Computed values

Task: estimate the DFT-HSE06 result for TiPd (P4/mmm, #123).
Answer: DOS within ~0.2 eV of EF 0.727 states/eV per atom and average electron speed at the Fermi level 5.977 10⁵ m/s

Q: What does r2SCAN+SOC give for HfPd2Se6 (C2/m, #12) (in the PtPd2Se6 lattice)?
A: The DOS within ~0.2 eV of EF is 0.354 states/eV per atom.

Q: What does DFT-r2SCAN give for Ti3Te4 (R-3m, #166)?
A: The DOS within ~0.2 eV of EF is 0.814 states/eV per atom.

Q: What does DFT-PBEsol give for Ti5Hf (Amm2, #38) (in the Ti5Ta lattice)?
A: The DOS within ~0.2 eV of EF is 1.161 states/eV per atom.

Q: What does DFT (LDA) give for WFeIr2 (P4/mmm, #123)?
A: The DOS within ~0.2 eV of EF is 0.629 states/eV per atom and the average electron speed at the Fermi level is 4.160 10⁵ m/s.

Task: estimate the optB88-vdW result for Co4NiAl5 (P4/mmm, #123).
Answer: DOS within ~0.2 eV of EF 0.523 states/eV per atom

Task: estimate the DFT-PBEsol result for MgScIr4 (F-43m, #216) (uniaxially strained by -1% along [111]).
Answer: DOS within ~0.2 eV of EF 0.889 states/eV per atom, E(ε) − E(0) 1.542 meV per atom and uniaxial stress σ (positive in tension) -3.071 GPa

Q: What does DFT-HSE06 give for NbSnS3Se (P3m1, #156)?
A: The DOS within ~0.2 eV of EF is 0.321 states/eV per atom.

Task: estimate the r2SCAN+SOC result for Pt6Ag2Zn (Fmmm) (+2.4% biaxial strain in the (001) plane).
Answer: DOS within ~0.2 eV of EF 0.833 states/eV per atom

Q: What does rev-vdW-DF2 give for NbMo2Se4Te2 (P3m1, #156)?
A: The DOS within ~0.2 eV of EF is 0.464 states/eV per atom.

Task: estimate the r2SCAN+rVV10 result for MgInSnSb (P4mm, #99) (uniaxially strained by +1.5% along [001]) (remark: doubtful).
Answer: DOS within ~0.2 eV of EF 0.363 states/eV per atom and average electron speed at the Fermi level 9.969 10⁵ m/s

Q: What does r2SCAN-L give for Co2Pt5Ni3 (C2/m, #12) (biaxial ε∥ = +1.6%, (001) plane)?
A: The DOS within ~0.2 eV of EF is 1.061 states/eV per atom, the spin polarization near EF is -59.27 % and the maximum local spin moment is 1.976 Bohr magnetons.

Task: estimate the DFT (LDA) result for CoNi4Cu2 (C2/m, #12).
Answer: DOS within ~0.2 eV of EF 1.251 states/eV per atom, spin polarization near EF -68.26 % and maximum local spin moment 1.589 Bohr magnetons

Q: What does DFT-PBEsol give for Zr4CoNi (I422, #97)?
A: The DOS within ~0.2 eV of EF is 1.148 states/eV per atom, the Voigt–Reuss–Hill shear modulus is 27.54 GPa, the VRH Young's modulus is 77.19 GPa, the C11 is 178.6 GPa, the C12 is 141.8 GPa and the C13 is 92.65 GPa.

Q: What does OFR2 give for MnNi6Zn (P-6m2, #187) (uniaxially strained by -2.4% along [1-100])?
A: The DOS within ~0.2 eV of EF is 0.849 states/eV per atom, the spin polarization near EF is -44.36 % and the maximum local spin moment is 3.358 Bohr magnetons.

Task: estimate the optB88-vdW result for 1T-Nb2CS2 (sheared by +2.25% between the [1-100] and [0001] axes).
Answer: DOS within ~0.2 eV of EF 0.306 states/eV per atom

Task: estimate the DFT-PBEsol result for CaAgBi (P-6m2).
Answer: DOS within ~0.2 eV of EF 0.309 states/eV per atom

Q: What does DFT-PBEsol give for cobalt monogermanide (P63/mmc, #194)?
A: The DOS within ~0.2 eV of EF is 0.562 states/eV per atom.

Task: estimate the DFT-PBEsol result for Ru3CoAl4 (I4/mmm) (+1.5% biaxial strain in the (110) plane, other dimensions held).
Answer: DOS within ~0.2 eV of EF 0.697 states/eV per atom, E(ε) − E(0) 8.178 meV per atom and average in-plane stress (tensile positive) 6.807 GPa

Q: What does DFT-PBEsol give for Sr2Pt4AgP3 (P-4m2, #115) (remark: doubtful)?
A: The DOS within ~0.2 eV of EF is 0.413 states/eV per atom.

Q: What does DFT-r2SCAN give for Mn2SnPb3 (Fmm2, #42) ((001) biaxial strain, ε∥ = +2.4%, ε⊥ = 0)?
A: The DOS within ~0.2 eV of EF is 0.631 states/eV per atom, the spin polarization near EF is -37.13 % and the maximum local spin moment is 3.860 Bohr magnetons.

Task: estimate the HSE03 result for YCo2As2 (I4/mmm, #139).
Answer: DOS within ~0.2 eV of EF 0.270 states/eV per atom, spin polarization near EF -7.23 % and maximum local spin moment 1.152 Bohr magnetons

Task: estimate the WC result for SrMgZn2In2 (P-3m1, #164).
Answer: DOS within ~0.2 eV of EF 0.398 states/eV per atom

Q: What does DFT-r2SCAN give for MnFe3Co2Ni2 (Amm2) (at 15 GPa)?
A: The DOS within ~0.2 eV of EF is 0.838 states/eV per atom, the spin polarization near EF is -51.70 % and the maximum local spin moment is 3.041 Bohr magnetons.

Task: estimate the mBEEF result for tungsten mononitride (P63/mmc, #194).
Answer: DOS within ~0.2 eV of EF 0.485 states/eV per atom

Task: estimate the AM05 result for Mo3Pt5 (Pmm2).
Answer: DOS within ~0.2 eV of EF 0.894 states/eV per atom

Q: What does DFT-HSE06 give for NiPdSe2 (Pnnm, #58)?
A: The DOS within ~0.2 eV of EF is 0.354 states/eV per atom.

Task: estimate the DFT-r2SCAN result for RhSn2 (I4/mcm, #140) (biaxial ε∥ = +2%, (001) plane).
Answer: DOS within ~0.2 eV of EF 0.355 states/eV per atom and average in-plane stress (tensile positive) 4.273 GPa

Task: estimate the DFT-PBEsol result for LaCu2Ga (R-3m, #166).
Answer: DOS within ~0.2 eV of EF 0.699 states/eV per atom, average electron speed at the Fermi level 4.057 10⁵ m/s and total energy with respect to the P63/mmc structure -5.06 meV per atom

Q: What does DFT-r2SCAN give for ordered TiCoCuGa0.5Al0.5 (P-4m2, #115)?
A: The DOS within ~0.2 eV of EF is 0.867 states/eV per atom.

Task: estimate the DFT-r2SCAN result for C15 ZrCo2 (Fd-3m, #227).
Answer: DOS within ~0.2 eV of EF 1.217 states/eV per atom

Q: What does DFT-PBEsol give for ordered Hg0.2Mg0.8O (I4/mmm, #139)?
A: The DOS within ~0.2 eV of EF is 0.045 states/eV per atom.